Calculated properties

Within ωB97M-V/C-PCM//B3LYP-D4, the aqueous cleavage of the Si-C bond of SiF3-CH2CH2SiH3 (a cluster model of SiC or SiCO) by acid hydrolysis with H3O⁺ (3 further explicit waters, etchant at 1 mol/L, associative path) (remark: this method missed its lab check; probably too high, as the hydronium must stay beside the bond) is found to have a Gibbs energy of the reactant complex relative to the separated reactants (25 °C) of 44.7 kJ/mol, a Gibbs energy of the intermediate relative to the separated reactants (adduct, 25 °C) of 85.3 kJ/mol, a Gibbs energy of the second transition state relative to the separated reactants (Si-O forms, Si-C breaks and 2 H transfers, 25 °C) of 197.1 kJ/mol and a Gibbs energy of the product complex relative to the separated reactants (25 °C) of -22.5 kJ/mol.
the aqueous cleavage of the Si-Si bond of Si(SiH3)F2-SiH3 (a cluster model of silicon) by water (2 further explicit waters, in pure water, associative path) was studied in DLPNO-CCSD(T)/CBS//B3LYP-D4 plus ωB97M-V/SMD solvation (remark: this method missed its lab check), where its Gibbs energy of the reactant complex relative to the separated reactants (25 °C) equals 26.7 kJ/mol, its Gibbs energy of the first transition state relative to the separated reactants (Si-O forms and H transfer, 25 °C) equals 76.1 kJ/mol, its Gibbs energy of the intermediate relative to the separated reactants (adduct, 25 °C) equals 52.3 kJ/mol, its Gibbs energy of the second transition state relative to the separated reactants (Si-Si breaks and 2 H transfers, 25 °C) equals 107.1 kJ/mol and its Gibbs energy of the product complex relative to the separated reactants (25 °C) equals -98.6 kJ/mol.
Within PBE0-D3(BJ)/SMD//B3LYP-D4, aq. HO₂⁻ oxidation of Si(OH)₃-Ge(SiH₃)₃ (Si-Ge bond, cluster model for SiGe) (3 further explicit waters, etchant at 1 mol/L, multistep oxidation) (remark: this method missed its lab check) is found to have a Gibbs energy of the reactant complex relative to the separated reactants (25 °C) of -2.8 kJ/mol, a Gibbs energy of the first transition state relative to the separated reactants (Si-O forms, 25 °C) of 29.3 kJ/mol, a Gibbs energy of the first intermediate relative to the separated reactants (adduct, 25 °C) of 2.2 kJ/mol, a Gibbs energy of the second transition state relative to the separated reactants (Si-Ge breaks, 25 °C) of -3.1 kJ/mol, a Gibbs energy of the second intermediate relative to the separated reactants (with the bond broken and a new group on the center, 25 °C) of -49.2 kJ/mol and a Gibbs energy of the third transition state relative to the separated reactants (Ge-O forms and O-O breaks, 25 °C) of -7.9 kJ/mol.
Within LC-ωPBE-D3(BJ)/SMD//B3LYP-D4, the aqueous cleavage of the Si-Ge bond of Si(OH)-Ge at a corner of a ten-atom cage cut from silicon and capped with H, as on a (111) face, with Si elsewhere (a cluster model of SiGe) by HF2⁻ (3 further explicit waters, etchant at 1 mol/L, associative path) (remark: this method missed its lab check) is found to have a Gibbs energy of the reactant complex relative to the separated reactants (25 °C) of 20.7 kJ/mol, a Gibbs energy of the first transition state relative to the separated reactants (Si-F forms, 25 °C) of 54.2 kJ/mol, a Gibbs energy of the first intermediate relative to the separated reactants (adduct, 25 °C) of 50.5 kJ/mol, a Gibbs energy of the second intermediate relative to the separated reactants (with the bond broken and a new group on the center, 25 °C) of 61.4 kJ/mol, a Gibbs energy of the third transition state relative to the separated reactants (H transfer, 25 °C) of 68.3 kJ/mol and a Gibbs energy of the product complex relative to the separated reactants (25 °C) of -26.4 kJ/mol.
Within ωB97M-V/C-PCM//B3LYP-D4, the aqueous cleavage of the Hf-O bond of Hf(OH)3-OZr(OH)3 (a cluster model of doped or mixed HfO2) by acid hydrolysis with H3O⁺ (3 further explicit waters, etchant at 1 mol/L, hydrolysis) (remark: this method missed its lab check; includes the metal's uptake of water; the metal may hold too few waters; forms with a further bridge, which can be much lower, were left out) is found to have a Gibbs energy of the reactant complex relative to the separated reactants (25 °C) of -171.6 kJ/mol and a Gibbs energy of the transition state relative to the separated reactants (Hf-O breaks, 25 °C) of -95.4 kJ/mol.
the aqueous cleavage of the Si-Si bond of SiH(OSiH3)(SiH3)-SiH3 (a cluster model of silicon's native oxide) by water (helped by H3PO4) (3 further explicit waters, etchant at 1 mol/L, associative path) was studied in ωB97M-V/C-PCM//B3LYP-D4 (remark: this method missed its lab check), where its Gibbs energy of the reactant complex relative to the separated reactants (25 °C) equals 31.1 kJ/mol, its Gibbs energy of the first transition state relative to the separated reactants (Si-O forms and H transfer, 25 °C) equals 129.5 kJ/mol, its Gibbs energy of the first intermediate relative to the separated reactants (adduct, 25 °C) equals 108.5 kJ/mol, its Gibbs energy of the second transition state relative to the separated reactants (Si-Si breaks, 25 °C) equals 134.1 kJ/mol, its Gibbs energy of the second intermediate relative to the separated reactants (with the bond broken and a new group on the center, 25 °C) equals 93.8 kJ/mol and its Gibbs energy of the product complex relative to the separated reactants (25 °C) equals -71.2 kJ/mol.
the aqueous cleavage of the Si-H bond of SiH-H on an edge of a ten-atom cage cut from silicon and capped with H, as on a (100) face (a cluster model of silicon) by water (helped by H3PO4) (3 further explicit waters, etchant at 1 mol/L, direct path with no adduct) was studied in r2SCAN-D4/SMD//B3LYP-D4 (remark: this method missed its lab check), where its Gibbs energy of the reactant complex relative to the separated reactants (25 °C) equals 25.8 kJ/mol, its Gibbs energy of the transition state relative to the separated reactants (Si-O forms, Si-H breaks and 4 H transfers, 25 °C) equals 127.2 kJ/mol and its Gibbs energy of the product complex relative to the separated reactants (25 °C) equals -18.5 kJ/mol.
Within PBE0-D3(BJ)/SMD//B3LYP-D4, Si–F bond cleavage in Si(OH)₃-F by H2O in aqueous solution (6 further explicit waters, in pure water, associative path) (remark: this method missed its lab check) is found to have a Gibbs energy of the reactant complex relative to the separated reactants (25 °C) of -4.6 kJ/mol, a Gibbs energy of the first transition state relative to the separated reactants (Si-O forms, 25 °C) of 35.5 kJ/mol, a Gibbs energy of the first intermediate relative to the separated reactants (adduct, 25 °C) of 28.1 kJ/mol, a Gibbs energy of the second intermediate relative to the separated reactants (adduct, 25 °C) of 40.5 kJ/mol, a Gibbs energy of the third transition state relative to the separated reactants (Si-F breaks, 25 °C) of 60.4 kJ/mol and a Gibbs energy of the product complex relative to the separated reactants (25 °C) of 12.1 kJ/mol.
Si–O bond cleavage in SiF₃-OTi(OH)₃ (titanium silicate cluster model) by H₃PO₄ in aqueous solution (3 further explicit waters, etchant at 1 mol/L, associative path) was studied in ωB97M-V/SMD//B3LYP-D4 (remark: this method missed its lab check; includes the metal's uptake of water; the metal may hold too few waters; forms with a further bridge, which can be much lower, were left out), where its Gibbs energy of the reactant complex relative to the separated reactants (25 °C) equals -9.4 kJ/mol, its Gibbs energy of the first transition state relative to the separated reactants (Si-O forms, 25 °C) equals 8.4 kJ/mol, its Gibbs energy of the first intermediate relative to the separated reactants (adduct, 25 °C) equals -14.6 kJ/mol, its Gibbs energy of the second transition state relative to the separated reactants (2 H transfers, 25 °C) equals 23.7 kJ/mol, its Gibbs energy of the second intermediate relative to the separated reactants (adduct, 25 °C) equals 8.1 kJ/mol and its Gibbs energy of the product complex relative to the separated reactants (25 °C) equals 9.7 kJ/mol.
Within r2SCAN-D4/SMD//B3LYP-D4, the breaking of the Si-O bond by H2O attack on Si(CH₃)₂(OH)-OH (a molecular model of low-k organosilicate) in aqueous media (3 further explicit waters, in pure water, associative path) (remark: this method missed its lab check) is found to have a Gibbs energy of the reactant complex relative to the separated reactants (25 °C) of 7.0 kJ/mol, a Gibbs energy of the first transition state relative to the separated reactants (Si-O forms and 3 H transfers, 25 °C) of 114.6 kJ/mol, a Gibbs energy of the first intermediate relative to the separated reactants (adduct, 25 °C) of 112.2 kJ/mol, a Gibbs energy of the second intermediate relative to the separated reactants (adduct, 25 °C) of 122.7 kJ/mol, a Gibbs energy of the third intermediate relative to the separated reactants (adduct, 25 °C) of 113.3 kJ/mol and a Gibbs energy of the fourth transition state relative to the separated reactants (Si-O breaks and 3 H transfers, 25 °C) of 113.9 kJ/mol.
Within ωB97M-V/SMD//B3LYP-D4, Ge–Ge bond scission by HF₂⁻ in water for the germanium model cluster GeH₂(GeH₃)–GeH₃ (2 further explicit waters, etchant at 1 mol/L, direct path with no adduct) (remark: this method missed its lab check) is found to have a Gibbs energy of the reactant complex relative to the separated reactants (25 °C) of 28.7 kJ/mol, a Gibbs energy of the transition state relative to the separated reactants (2 Ge-F bonds form, Ge-Ge breaks and H transfer, 25 °C) of 145.7 kJ/mol and a Gibbs energy of the product complex relative to the separated reactants (25 °C) of 29.5 kJ/mol.
Within ωB97M-V/SMD//B3LYP-D4, the aqueous cleavage of the Ge-Si bond of GeH(SiH3)2-SiH3 (a cluster model of SiGe) by OH⁻ with N(CH3)4⁺ (3 further explicit waters, etchant at 1 mol/L, its parts already together, direct path with no adduct) (remark: this method missed its lab check) is found to have a Gibbs energy of the reactant complex relative to the separated reactants (25 °C) of 27.4 kJ/mol, a Gibbs energy of the first transition state relative to the separated reactants (Ge-O forms, Ge-Si breaks and H transfer, 25 °C) of 108.5 kJ/mol, a Gibbs energy of the intermediate relative to the separated reactants (with the bond broken and a new group on the center, 25 °C) of 107.3 kJ/mol, a Gibbs energy of the second transition state relative to the separated reactants (H transfer, 25 °C) of 119.3 kJ/mol and a Gibbs energy of the product complex relative to the separated reactants (25 °C) of 29.4 kJ/mol.